Compound  Space group  System  Method  Remark  Result
Bi2Sr2O7  Imma  +1% biaxial strain in the (010) plane, other dimensions held  M08-SO  -  calculated band gap 3.95 eV
NbAg3S2Te2  C2  -  HSE06 hybrid DFT  doubtful  effective mass of electrons 0.59 m_0